Simulation summary

| compound | space group | theory | static powder d_eff [pm/V] | maximum co-polarised NLO coefficient d in the static limit [pm/V] |
|---|---|---|---|---|
| AgNbCl6 | #146 | r²SCAN, static, by perturbation theory | 33.63 | 48.52 |
| AgNbBr3Cl3 | #5 | r²SCAN, static, by perturbation theory | 6.90 | 16.14 |
| ordered PbZr0.5Ti0.5O3 | #146 | r²SCAN, static, by perturbation theory | 7.88 | 14.01 |
| Ge2ON2 | #36 | r²SCAN, static, by perturbation theory | 2.71 | 5.62 |
| NbO2Br | #40 | r²SCAN, static, by perturbation theory | 14.92 | 32.85 |
| Li2ZnGeTe4 | #82 | r²SCAN, static, by perturbation theory | 74.86 | 102.28 |
| AlSb | F-43m | r²SCAN, static, by perturbation theory | 53.40 | 72.96 |
| Pb2MgTeO6 | #146 | r²SCAN, static, by perturbation theory | 1.53 | 2.29 |
| chalcopyrite LiGaTe2 | - | r²SCAN, static, by perturbation theory | 42.80 | 58.48 |
| BaSbS2F | #31 | r²SCAN, static, by perturbation theory | 399.27 | 700.48 |
| Bi4ZrTi2O12 | #41 | r²SCAN, static, by perturbation theory | 6.42 | 14.37 |
| CsAsF4 | P21 | r²SCAN, static, by perturbation theory | 1.04 | 1.76 |
| BaSb2S4 | #4 | r²SCAN, static, by perturbation theory | 38.31 | 84.65 |
| Pb2ZnWO6 | I4mm | r²SCAN, static, by perturbation theory | 3.25 | 7.67 |
| KH2PO4 | Fdd2 | r²SCAN, static, by perturbation theory | 0.34 | 0.57 |
| Li2CdSnS4 | Pmn21 | r²SCAN, static, by perturbation theory | 5.74 | 11.60 |